First-principles data

DFT (r2SCAN) run on shandite-type Ni3Pb2Se2 (No. 166) finished: T_Curie = 15 K, mean-field critical temperature = 19 K, paramagnetic Curie–Weiss temperature = 19 K, energy width of the spin-wave spectrum = 140 meV, spin stiffness D = 416 meV Å², exchange stiffness A = 0.40 pJ/m
r²SCAN+U run on Li2EuSiO4 (No. 152) finished: T_Curie = 2.3 K, mean-field critical temperature = 3.1 K, paramagnetic Curie–Weiss temperature = 3.1 K, energy width of the spin-wave spectrum = 0.37 meV, spin stiffness D = 0.86 meV Å², exchange stiffness A = 0.03 pJ/m
DFT (r2SCAN) run on CaIn(BO3)2 (R-3) finished: T_Curie = 87 K, energy width of the spin-wave spectrum = 651 meV, spin stiffness D = 347 meV Å², exchange stiffness A = 1.2 pJ/m
DFT (r2SCAN) run on cobalt rhodium sulfide (CoRh5S8) (No. 216) finished: T_Curie = 373 K, mean-field critical temperature = 465 K, paramagnetic Curie–Weiss temperature = -306 K, energy width of the spin-wave spectrum = 132 meV
DFT (r2SCAN) run on LiNi2AtO6 (No. 146) finished: T_Curie = 165 K, mean-field critical temperature = 228 K, paramagnetic Curie–Weiss temperature = -246 K, energy width of the spin-wave spectrum = 69 meV
r²SCAN+U run on EuGa2(SeO3)4 (P2/m) finished: T_Curie = 0.17 K, mean-field critical temperature = 0.56 K, paramagnetic Curie–Weiss temperature = 0.56 K, energy width of the spin-wave spectrum = 0.083 meV
DFT (r2SCAN) run on NaNi2AtO6 (No. 146) finished: T_Curie = 203 K, mean-field critical temperature = 284 K, paramagnetic Curie–Weiss temperature = -307 K, energy width of the spin-wave spectrum = 86 meV
DFT (r2SCAN) run on radium technetium oxide (Ra3Tc2O9) (No. 166) finished: T_Curie = 193 K
DFT (r2SCAN) run on Sc-Fe-In compound Sc6Fe2In (No. 71) finished: T_Curie = 385 K, mean-field critical temperature = 764 K, paramagnetic Curie–Weiss temperature = 759 K, energy width of the spin-wave spectrum = 359 meV
r²SCAN+U run on potassium europium fluoride (KEu4F10) (No. 87) finished: T_Curie = 8.9 K, mean-field critical temperature = 12 K, paramagnetic Curie–Weiss temperature = 12 K, energy width of the spin-wave spectrum = 1.3 meV, spin stiffness D = 2.7 meV Å², exchange stiffness A = 0.12 pJ/m
DFT (r2SCAN) run on yttrium iridium silicide (Y6IrSi2) (No. 189) finished: T_Curie = 125 K, mean-field critical temperature = 159 K, paramagnetic Curie–Weiss temperature = 159 K, energy width of the spin-wave spectrum = 248 meV
r²SCAN+U run on NaEuPS4 (P21/m) finished: T_Curie = 1.6 K, mean-field critical temperature = 3.3 K, paramagnetic Curie–Weiss temperature = 3.3 K, energy width of the spin-wave spectrum = 0.44 meV, spin stiffness D = 0.38 meV Å², exchange stiffness A = 0.01 pJ/m
DFT (r2SCAN) run on Ag3HfBr2F6 (No. 12) finished: T_Curie = 27 K, mean-field critical temperature = 33 K, paramagnetic Curie–Weiss temperature = 33 K, energy width of the spin-wave spectrum = 32 meV, spin stiffness D = 168 meV Å², exchange stiffness A = 0.27 pJ/m
DFT (r2SCAN) run on Y-Ni-Pb compound Y12Ni6Pb (No. 204) finished: T_Curie = 10 K, mean-field critical temperature = 14 K, paramagnetic Curie–Weiss temperature = 14 K, energy width of the spin-wave spectrum = 36 meV
DFT (r2SCAN) run on quadruple perovskite GdCu3Mn4O12 finished: T_Curie = 304 K, mean-field critical temperature = 345 K, paramagnetic Curie–Weiss temperature = 93 K, energy width of the spin-wave spectrum = 91 meV
DFT (r2SCAN) run on rubidium magnesium mercury fluoride (Rb2MgHg3F12) (No. 166) finished: T_Curie = 138 K, spin stiffness D = 481 meV Å², exchange stiffness A = 1.1 pJ/m